BaLaAuS3 (space group Cmcm); PBEsol; electron band mass: 1.29 m0
Ge5S4Te (space group C2/m); HSE06; electron band mass: 0.12 m0
Al2 Os1 Ti1 (space group F-43m); PBEsol; electron band mass: 0.36 m0
Ag1 K1 Po1 (space group P4/nmm); HSE06; electron band mass: 0.10 m0
Na2Be2PAs (space group P-6m2); PBEsol; electron band mass: 0.52 m0
Al1 La1 S2 (space group Pmn21); mBJ; electron band mass: 1.60 m0
Ga1 Ge2 In1 O7 (space group Imma); r2SCAN; electron band mass: 0.23 m0
Zn2HfO4 (space group Fd-3m); r2SCAN+rVV10; electron band mass: 0.34 m0
Ba1 S2 Sn1 (space group Pm); GLLB-SC; electron band mass: 0.38 m0
Ag2 Ca1 S3 Se1 Si1 (space group P1); optPBE-vdW; electron band mass: 0.26 m0
YIn2ScN4 (space group Pm); r2SCAN; electron band mass: 0.17 m0
Fr2RbBiH3F3 (space group Fmm2); HSE12; electron band mass: 0.86 m0
Cd1 Mg2 O4 Zn1 (space group R3m); TASK; electron band mass: 0.37 m0
In4Al2PAs5 (space group P3m1); PBEsol+D3(BJ); electron band mass: 0.05 m0
Li2 Se3 Sn1 Sr1 Te1 (space group Cm); r2SCAN; electron band mass: 0.45 m0
Ag1 In1 S1 Te1 (space group I212121); r2SCAN; electron band mass: 0.09 m0
Hf2 Mg1 O5 (space group Cmcm); TM; electron band mass: 0.48 m0
cubic perovskite caesium magnesium chloride; LDA (VWN); electron band mass: 0.35 m0
InGa2AlSb4 (space group P3m1); HSE06; electron band mass: 0.09 m0
Br1 Cl1 I2 Rb2 (space group P-1), superlattice, 2/2 stacking; PBEsol; electron band mass: 0.71 m0
Cd1 Cl3 F1 K1 Rb1 (space group Imm2); OFR2; electron band mass: 0.47 m0
La1 P1 Pd1 (space group F-43m); PBEsol; electron band mass: 0.42 m0
Cs2K2GaI5 (space group C2); r2SCAN (remark: doubtful); electron band mass: 0.71 m0
As1 P1 Rb2 Zn2 (space group P-6m2); PBEsol; electron band mass: 0.07 m0